Calculated properties

Compound	Symmetry	System	Method	Remark	Result
t-phase Hf0.5Zr0.5O2 (P42/nmc) anion-doped with Se on 1.56% of the anion sublattice	-	0 GPa, Hf16Zr16O63Se quasirandom supercell, single configuration	DFT-PBEsol	not checked against measurements; the tetragonal cell is distorted, and is tetragonal only on average	pseudocubic lattice parameter, shortest axis 5.092 Å; median of the three pseudocubic lattice parameters 5.111 Å; long-axis lattice parameter of the pseudocubic cell 5.227 Å
Si(111), with one OH on each top Si atom	-	etch step (*Si)3Si(OH) + HF(g) + H2O(g) → (*Si)2SiF(OH) + *SiH + H2O(g) (HF breaking the Si-Si back bond, with H2O as the proton's relay), 1.15 nm² cell	HSE06-D3(BJ)//r²SCAN+rVV10 with a ωB97M-V cluster correction	not checked against measurements	energy of co-adsorption of both molecules prior to reaction (exothermic negative) -1.51 eV; E(separated products) − E(separated reactants) -0.84 eV; final-state energy relative to the separated reactants (products still adsorbed) -1.35 eV; desorption energy of the gas-phase product 0.50 eV
Sn_Ta substitutional defect in amorphous Ta40W35Si25	-	averaged over sites	PBEsol on r²SCAN geometries	not checked against measurements; a learned potential made the glass; only 2 sites gave a value	substitutional formation energy referenced to bulk Sn and bulk Ta 1.80 eV
hexagonal La2O3	P-3m1	Sn on La's site, charge 0, spin 1/2, about C3v symmetry, nucleus: La with 7 O at 2.35 to 2.78 Å, 6.43 Å from the atom with the most spin	PBEsol on HSE06 geometries	this charge is never the stable one	spin-up minus spin-down electron count in the atom's Voronoi cell 0.001 electrons
Langmuir–Hinshelwood step ZnF(a) + H(a) → Zn(a) + HF(a) on the (111) face of Pt	-	-	optB88-vdW//rev-vdW-DF2	the same calculation in rev-vdW-DF2 missed its lab check; the path's real top is probably higher; only an estimate, as no saddle converged; the top lies below the separated reactants or products	activation energy relative to the separately adsorbed reactants 0.57 eV
B-Nb2O5	C2/c	Pt on Nb's site	DD-RSH-CAM	-	E_ZPL (electron capture, initial charge 0) 2.57 eV; lattice relaxation energy for electron capture by the 0 charge state 1.52 eV; mean phonon energy ħω for electron capture at q = 0 47 meV; HR factor S, lower limit (e⁻ capture, charge state 0) 32.4; classical energy barrier to non-radiative electron capture by the defect in charge state 0 0.18 eV; Eem (radiative e⁻ capture, initial charge 0) 1.05 eV
3C-SiC	-	substitutional Na on the C site (Na_C), defect charge +2, spin moment 1 μB, off-site Na configuration, n_def = 1×10²⁰ cm⁻³, scattering by free carriers excluded	HSE06 (partly with r²SCAN force constants) + T-matrix and Boltzmann transport	the same calculation in r2SCAN missed its lab check on dopants that give free carriers; leaves out scattering by the defect's spin or reorientation; from a small supercell, whose images affect the defect strongly; rough, as an atom is too loosely held to be harmonic	lattice thermal conductivity at 300 K with defect scattering from the mass difference only 492 W/mK
α-In2Se3-type monolayer of Ga2S2Se (S-Ga-Se-Ga-S from the bottom)	-	in a form with both metals fourfold, on the polar form's lattice	r²SCAN+rVV10	not checked against measurements	relative energy (polar phase set to zero) 68.34 meV per 5-atom cell
alpha-Al2O3	R-3c	interstitial Pt, charge +1, spin 1/2, about C1 symmetry, nucleus: Pt with 5 O at 2.02 to 2.31 Å and 1 Al at 2.19 Å, part of the defect and with the most spin	DFT-HSE06	transition-metal guests' couplings missed their lab check; much of the isotropic part may be the PAW potential's error; the orbital term is left out, and may be large	platinum-195 hyperfine interaction principal value of least magnitude -1903 MHz; ¹⁹⁵Pt hyperfine A-tensor eigenvalue of intermediate magnitude -2062 MHz; largest-magnitude principal value of the ¹⁹⁵Pt hyperfine tensor -2889 MHz; core-polarization term of ¹⁹⁵Pt A_iso -1373 MHz
MgO	Fm-3m	Mn on Mg's site, charge 0, spin 5/2, about Oh symmetry, nucleus: O with 5 Mg at 2.06 to 2.11 Å and 1 Mn at 2.16 Å, 2.16 Å from the atom with the most spin, mean of 6 alike	DFT-HSE06	-	¹⁷O hyperfine coupling (Axx + Ayy + Azz)/3 -8.30 MHz; A_dip(¹⁷O) (A∥ = A_iso + 2A_dip) -1.16 MHz; quadrupolar coupling constant χ of oxygen-17 -0.29 MHz; EFG asymmetry (Vxx − Vyy)/Vzz 0.00; spin-up minus spin-down electron count in the atom's Voronoi cell 0.062 electrons; spin-up minus spin-down s occupation in the atom's PAW sphere 0.005 electrons
amorphous In-Zn oxide (In:Zn = 2:1)	-	O atom (neighbours Zn at 1.88 Å (which has 3 O), In at 2.04 Å (6 O), In at 2.13 Å (5 O)), defect-free, quenched sample 6, 1 eV broadening, energy scale calibrated to ZnO's measured peak	r²SCAN with half a core hole	not checked against measurements; a learned potential made the glass	absolute height of the 1st of 3 peaks in the oxygen K-edge absorption spectrum 1.14 Mb; O K-edge XAS peak cross-section (peak 2 of 3) 0.69 Mb; maximum cross-section of the 3rd of 3 peaks in the O K-edge absorption spectrum 0.79 Mb
reaction Ru(hfac)2(CO)2* → Ru(hfac)2(CO)* + CO* on Ru(0001) precovered with 3.8 CO per nm²	-	1.59 nm² cell, hfac: hexafluoroacetylacetonate	rev-vdW-DF2	-	dTS(Ru-C), breaking bond 2.48 Å; TS imaginary mode frequency with a frozen slab (absolute value) 82 cm-1; total net Bader charge of the adsorbed species in the TS geometry -1.46 e; ZPE difference between transition state and initial state 0.00 eV